r2SCAN+rVV10 gives C17H16N2S3 (P-1) a hole effective mass at 5° from the a axis of 3.3 m_e, a hole effective mass at 5° from the normal to the ab plane of 21 m_e and a hole effective mass mh* at 5° from the b* axis of 47 m_e.

DFT (r2SCAN) predicts that PtZn4 (Im-3m) has an imaginary dielectric function ε2 (interband only) at 0.5 eV of 0.82, an imaginary dielectric function ε2 (interband only) at 0.75 eV of 0.28, an imaginary dielectric function ε2 (interband only) at 1 eV of 0.11, an imaginary dielectric function ε2 (interband only) at 1.25 eV of 3.6, an imaginary dielectric function ε2 (interband only) at 1.5 eV of 22 and an imaginary dielectric function ε2 (interband only) at 2 eV of 51.

r2SCAN+rVV10 gives C10H8CdCl2I2N2 (P21/c) an E_hull of 305 meV atom⁻¹, a crystal binding energy relative to isolated atoms of 4.61 eV per atom, a D_calc of 2.66 g cm⁻³ and a formation energy E_f calculated with spin–orbit coupling (SOC) of -0.117 eV per atom.

r2SCAN+rVV10 predicts that the Mössbauer signal from 121Sb nuclei in SrSb2F12 (C2) has a Sb isomer shift relative to InSb of 9.80 mm/s, a Sb quadrupole interaction eQV_zz of -2.23 mm/s, a Vzz(Sb) of 5.08 ×10²¹ V/m² and a quadrupole asymmetry parameter for antimony of 0.25.

DFT (r2SCAN) predicts that TiV14Cr (Cmmm) has a ΔHf of 0.03 eV per atom.

r2SCAN+rVV10 shifted to the HSE06 gap gives C16H4N2S2F6 (P-1) an index of refraction at 28° to the a-axis for a wavelength of 589 nm of 1.55, a RI at 589 nm (vibration direction 28° from b) of 2.05 and a 589 nm refractive index for polarization 23° off the c-axis of 2.87.

DFT (r2SCAN) predicts that U2AsN2 (P-3m1) has a perceptual lightness L* of 72, a redness (a*) of 1, a b* coordinate in CIELAB colour space of 3 and a chroma C* of 3.

DFT (r2SCAN) predicts that Ni2Pt9Zn (P4/mmm) has a DOS at the Fermi level (SOC included) of 1.10 per eV per atom and an E_coh with spin-orbit coupling of 4.91 eV per atom.

DFT (r2SCAN) gives Ca3Ni7Pt2 (R-3m) a mean Bader atomic volume of calcium of 12.5 Å^3, a mean Bader atomic volume of nickel of 15.1 Å^3 and a mean Bader atomic volume of platinum of 19.4 Å^3.

r2SCAN+rVV10 gives C2H10MgN8O4 (P21/c) a bulk/shear modulus ratio of 2.64, a compressional wave velocity of 5.08 km s⁻¹, a transverse sound velocity of 2.55 km s⁻¹, a mean acoustic wave velocity of 2.86 km s⁻¹, a θ_Debye of 412 K and a minimum lattice thermal conductivity κ_min of 1.3 W/m-K.

r2SCAN+rVV10 predicts that LiYCdCl6 (P-31c) has a Vzz(Cd) of 0.64 ×10²¹ V/m², a quadrupole asymmetry parameter for cadmium of 0.00, a Vzz(Cl) of -7.38 ×10²¹ V/m², a quadrupole asymmetry parameter for chlorine of 0.62, a magnitude of e²qQ/h at the Cl site of 14.6 MHz and a frequency of the uppermost Cl NQR line of 7.74 MHz.

DFT (r2SCAN) gives Pd4BiAs2 (P42/mnm) a first-neighbor distance r(Pd–As) of 2.50 angstrom and a first-neighbor distance r(Pd–Bi) of 3.13 angstrom.